cubic CdTe, complex of a P dopant on a Te site and an Ag dopant on a Cd site, defect charge -1, point group C3v | RPBE at r2SCAN's lattice | d(P–Ag) at the defect (64-atom host supercell, 1 k-point) 2.491 angstrom